{"compound": "F12Na6Tl", "space_group": "R-3", "method": "r2SCAN", "effective valence band density of states (300 K) [cm^-3]": 1.1e+21, "energy separation to the next valence band of the same spin [eV]": 0.00, "separation of the valence-band edges of the two spin channels [eV]": 0.01}
{"compound": "ZnCr2O(PO4)2", "space_group": "Pnma", "method": "r2SCAN+U", "effective valence band density of states (300 K) [cm^-3]": 5.7e+20, "energy separation to the next valence band of the same spin [eV]": 0.00, "separation of the valence-band edges of the two spin channels [eV]": 1.59}
{"compound": "PS5TlV", "space_group": "C2/m", "method": "r2SCAN", "effective valence band density of states (300 K) [cm^-3]": 7e+19, "energy separation to the next valence band of the same spin [eV]": 0.58, "separation of the valence-band edges of the two spin channels [eV]": 0.72}
{"compound": "Ni2CoO2(BO3)", "space_group": "Pbam", "method": "r2SCAN+U", "effective valence band density of states (300 K) [cm^-3]": 3.4e+19, "energy separation to the next valence band of the same spin [eV]": 0.05, "separation of the valence-band edges of the two spin channels [eV]": 0.43}
{"compound": "GdO16V4Y3", "space_group": "C222", "method": "r2SCAN", "effective valence band density of states (300 K) [cm^-3]": 3.7e+20, "energy separation to the next valence band of the same spin [eV]": 0.02, "separation of the valence-band edges of the two spin channels [eV]": 0.00}
{"compound": "F6VY", "space_group": "Fm-3m", "method": "r2SCAN+U", "effective valence band density of states (300 K) [cm^-3]": 1.5e+21, "energy separation to the next valence band of the same spin [eV]": 0.00}
{"compound": "MgMn5O9F", "space_group": "P1", "method": "r2SCAN+U", "effective valence band density of states (300 K) [cm^-3]": 1.7e+21, "energy separation to the next valence band of the same spin [eV]": 0.11, "separation of the valence-band edges of the two spin channels [eV]": 0.01}
{"compound": "Ag6F8Ni", "space_group": "R-3", "method": "r2SCAN+U", "effective valence band density of states (300 K) [cm^-3]": 7.2e+20, "energy separation to the next valence band of the same spin [eV]": 0.00, "separation of the valence-band edges of the two spin channels [eV]": 0.07}
{"compound": "CuF4Na2", "space_group": "P2_1/c", "method": "r2SCAN", "effective valence band density of states (300 K) [cm^-3]": 7.3e+20, "energy separation to the next valence band of the same spin [eV]": 0.00, "separation of the valence-band edges of the two spin channels [eV]": 0.67}
{"compound": "K3S10V5", "space_group": "P1", "method": "r2SCAN", "effective valence band density of states (300 K) [cm^-3]": 2.8e+20, "energy separation to the next valence band of the same spin [eV]": 0.03, "separation of the valence-band edges of the two spin channels [eV]": 0.39}
{"compound": "BiNiO4", "space_group": "I41md", "method": "r2SCAN+U", "effective valence band density of states (300 K) [cm^-3]": 3.4e+19, "energy separation to the next valence band of the same spin [eV]": 0.25, "separation of the valence-band edges of the two spin channels [eV]": 0.32}
{"compound": "Br2I4NpRb2", "space_group": "C2/m", "method": "r2SCAN+rVV10", "effective valence band density of states (300 K) [cm^-3]": 3.8e+19, "energy separation to the next valence band of the same spin [eV]": 0.03, "separation of the valence-band edges of the two spin channels [eV]": 0.15}